Computed values

Compound & Case & Functional & Remark & Result \\
\hline
α-cristobalite SiO2(101) with 4.9 single silanols per nm² & band of the O-H stretch of OH bonded to Hf and Si (one mode per cell) at the reacting site after the step O-HfCl(OH)2* + H2O → O-Hf(OH)3* + HCl (earlier: HfCl4 binds at O-H and loses Cl as HCl, then H2O replaces the grafted group's Cl with OH, releasing HCl (twice)), 1.6 nm² cell & rev-vdW-DF2 & such values missed their lab check in r2SCAN+rVV10; the product may have lower forms & harmonic wavenumber 3574 cm-1 \\
bare Ir(111) surface & band of the symmetric C-H stretch of CH3 bonded to Ir (one mode per cell) at the reacting site after the step Pt(MeCp)Me3 → Pt(MeCp)Me2* + Me*, cell area 1.0 nm² & PBEsol & such values missed their lab check in r2SCAN+rVV10; other bonds also changed, which the equation doesn't show; the product may have lower forms & harmonic wavenumber 2918 cm-1 \\
(0001) face of beta-Si3N4 carrying 6.0 NH2 sites and 6.0 NH sites per nm² & band of the N-H stretch of hydrogen-bonded NH2 bonded to Si (the higher in wavenumber of 2 such; one mode per cell) at the reacting site before the step N-Hf(NH2)(NMe2)2* + NH3 → N-Hf(NH2)2(NMe2)* + HNMe2 (earlier: Hf(NMe2)4 binds at N-H and loses NMe2 as HNMe2, then NH3 replaces the grafted group's NMe2 with NH2, releasing HNMe2), cell area 1.5 nm² & PBEsol & such values missed their lab check in r2SCAN+rVV10 & harmonic wavenumber 3429 cm-1 \\
Ru(0001) with 0.25 ML of O in hcp hollows, (2×2) & band of the skeletal bend at N bonded to two C and two Ru (mixed with the motion of the slab's own bonds; the 3rd highest in wavenumber of 3 such; one mode per cell) at the reacting site after the step Ti(NMe2)4 → Ti(NMe2)3* + NMe2*, cell area 1.0 nm² & PBEsol & such values missed their lab check in r2SCAN+rVV10; the product may have lower forms & harmonic wavenumber 307 cm-1 \\
amorphous InGaZnO4 surface carrying 6.9 × 10¹⁴ OH/cm² & band of the Si-Cl stretch of Cl bonded to Si (the lower in wavenumber of 2 such; one mode per cell) at the reacting site after the step O-Si(SiCl3)Cl2* + H2O → O-Si(SiCl3)Cl(OH)* + HCl (earlier: Si2Cl6 binds at O-H and loses Cl as HCl; SiCl3 = trichlorosilyl), cell area 1.2 nm² & rev-vdW-DF2 & such values missed their lab check in r2SCAN+rVV10; one small patch, and a learned potential made the glass; the product may have lower forms & harmonic wavenumber 427 cm-1 \\
ferroelectric orthorhombic hafnium oxide & H–H defect pair (H_i–H_i), charge -2, C1 symmetry, local vibrational mode: the highest of 6 & r2SCAN & - & harmonic wavenumber 1702 cm-1; harmonic wavenumber (96-site cell, one k-point) 1706 cm-1; harmonic wavenumber (D in place of H at both of the defect's H) 1215 cm-1 \\